Task: estimate the DFT (LDA) result for TiSn<sub>2</sub>Se<sub>6</sub> [P-3m1, #164] (remark: doubtful: it includes the strain energy of another functional's geometry).
Answer: formation energy from the elements -0.56 eV atom⁻¹

Task: estimate the optB86b-vdW result for a (001)-cut slab of CoAl (about 12 Å thick (on the ordered crystal's own axes)).
Answer: density of electronic states g(E) within roughly 0.2 eV on either side of the Fermi level 0.870 states/eV per atom, spin polarization near the Fermi level -21.29 % and maximum local spin moment 0.462 μ_B

Task: estimate the DFT-PBE result for the neutral Sn self-interstitial in Cd<sub>2</sub>SnSe<sub>3</sub> [P-3m1, #164] (24-atom cell).
Answer: density of electronic states g(E) within roughly 0.4 eV on either side of the Fermi level 0.241 states/eV per atom

Task: estimate the DFT-r2SCAN result for PtCu<sub>2</sub> [I4/mmm, #139].
Answer: lattice parameter a 2.784 Å, c 9.907 Å, ρ<sub>calc</sub> 13.93 g cm⁻³, mean nearest-neighbor separation 2.523 Å and shortest interatomic distance 2.476 Å